Simulation summary

When a neutral zinc-site vacancy (V_Zn) (site 1 of 4) in Zn₈Ti₃Zr (P3m1, no. 156) (36-atom host supercell) is calculated with HSE06 hybrid DFT, the electronic DOS in a window of about ±0.4 eV centered on the Fermi energy is 0.361 states/eV per atom, the spin polarization near the Fermi level is -4.40 %, the total magnetic moment per cell is 17.92 μB and the maximum spin magnetic moment on a single atom is 1.501 μB.

We ran mBEEF on the (10-11) face of Pd₆Y₂B (R-3m, no. 166) (t_film = 9.7 Å) and found that its work function φ is 4.48 eV.